DFT results

bare anatase TiO2(101), Cl atom (in ClF2; bonded to 2 F, and to O of the surface) of reacted ClF3 (split into ClF2 (on O) and F (on Ti)), coverage 0.86 per nm²
functional: r2SCAN on r2SCAN+rVV10 geometries
remark: other products may be lower
Bader charge on Cl in the ground state: 1.24 e